PBEsol+DMFT at 600 K with no U on the anions, paramagnetic gives triclinic CuWO₄ in P1̄, #2 (double counting: following, bands: pbesol, kelvin: 600) a paramagnet's largest lasting local moment along one axis by DMFT of 0.77 μB and a largest instantaneous local moment along one axis by DMFT of 0.91 μB.